Simulation summary

Sb4V5 in No. 87, (110) surface plane, d_slab = 6.9 Å by GGA-PBEsol -> density of states N(E) averaged over approximately E_F ± 0.2 eV 0.686 states/eV per atom
V-phase AlSc2Si2, (100) surface plane, d_slab = 9.8 Å by LDA (remark: doubtful) -> density of states N(E) averaged over approximately E_F ± 0.2 eV 0.644 states/eV per atom
VMo6 in R-3m, (0001) surface, 6.3 Å film by HSE06 -> density of states N(E) averaged over approximately E_F ± 0.2 eV 0.768 states/eV per atom
CuIrMg3 in No. 63, (100) surface plane, d_slab = 8.9 Å by r²SCAN+SOC (remark: doubtful) -> density of states N(E) averaged over approximately E_F ± 0.2 eV 0.454 states/eV per atom
S2Se2SnZr in No. 8 by LDA -> density of states N(E) averaged over approximately E_F ± 0.2 eV 0.222 states/eV per atom
CaIn2Pd4, (100) film, thickness ≈ 12 Å, indices referred to the ordered cell by r²SCAN -> density of states N(E) averaged over approximately E_F ± 0.2 eV 0.376 states/eV per atom
CaPb in No. 123, (110) surface plane, d_slab = 12.6 Å by HSE06 (remark: doubtful) -> density of states N(E) averaged over approximately E_F ± 0.2 eV 0.524 states/eV per atom
Ta2WMo8 in C2/m, (001) surface, 13.6 Å film by GGA-PBEsol -> density of states N(E) averaged over approximately E_F ± 0.2 eV 0.823 states/eV per atom
Pt4RhV5 in No. 123, (110) surface plane, d_slab = 3.8 Å by r²SCAN -> density of states N(E) averaged over approximately E_F ± 0.2 eV 1.205 states/eV per atom
hafnium monoboride (HfB) in No. 63, (001) surface plane, d_slab = 9.6 Å by GGA-PBEsol -> density of states N(E) averaged over approximately E_F ± 0.2 eV 0.723 states/eV per atom
AuZn2Zr in No. 216, (110) surface plane, d_slab = 11.4 Å by r²SCAN+rVV10+SOC -> density of states N(E) averaged over approximately E_F ± 0.2 eV 0.330 states/eV per atom
CaLa in No. 129, (110) surface plane, d_slab = 10.5 Å by MS-B86bl (remark: doubtful) -> density of states N(E) averaged over approximately E_F ± 0.2 eV 1.408 states/eV per atom
ScZnIn2, (001) film, about 7 Å thick ({0001} on the underlying hexagonal axes), with Mg for the outermost In by WC -> density of states N(E) averaged over approximately E_F ± 0.2 eV 0.756 states/eV per atom
Ca2Pd6Sn in No. 164 by GGA-PBEsol -> density of states N(E) averaged over approximately E_F ± 0.2 eV 0.407 states/eV per atom, G_Hill 22.79 GPa, E_Hill 64.03 GPa, C11 165.1 GPa, C12 78.82 GPa, C13 93.01 GPa
N3Zr4 in No. 139, (100) surface plane, d_slab = 9.1 Å by HSEsol -> density of states N(E) averaged over approximately E_F ± 0.2 eV 0.463 states/eV per atom
GaMg in No. 187, (11-20) surface plane, d_slab = 9.5 Å by HSE12 (remark: doubtful) -> density of states N(E) averaged over approximately E_F ± 0.2 eV 0.298 states/eV per atom
Ir2La5Zn5 in No. 12, (100) surface plane, d_slab = 5.7 Å by GGA-PBEsol -> density of states N(E) averaged over approximately E_F ± 0.2 eV 0.785 states/eV per atom
Al2Au2Zn in No. 59, (010) surface plane, d_slab = 6.5 Å by r²SCAN (remark: doubtful) -> density of states N(E) averaged over approximately E_F ± 0.2 eV 0.221 states/eV per atom
Cu2PdSn2 in No. 187 by r²SCAN -> density of states N(E) averaged over approximately E_F ± 0.2 eV 0.262 states/eV per atom
AlCu5Zn2, (100) film, t_film ≈ 7 Å, surface ∥ parent {110}_tet, In replacing the outermost Al by GGA-PBEsol (remark: doubtful) -> density of states N(E) averaged over approximately E_F ± 0.2 eV 0.340 states/eV per atom
Ti8Nb in I4/mmm, (001) surface, 6.0 Å film by r²SCAN -> density of states N(E) averaged over approximately E_F ± 0.2 eV 1.911 states/eV per atom
Ca2RhN2 in I4/mmm by r²SCAN -> density of states N(E) averaged over approximately E_F ± 0.2 eV 0.676 states/eV per atom
Ir5Ru in No. 123, (110) surface plane, d_slab = 7.6 Å by HSE06 -> density of states N(E) averaged over approximately E_F ± 0.2 eV 1.018 states/eV per atom
In3Pd2PtY3 in No. 189, (10-10) surface plane, d_slab = 13.1 Å by r²SCAN (remark: doubtful) -> density of states N(E) averaged over approximately E_F ± 0.2 eV 0.642 states/eV per atom